{"compound": "silver orthosilicate (Ag4SiO4)", "space_group": "P42/n, tetragonal", "method": "r2SCAN", "theoretical band gap [eV]": 0.97}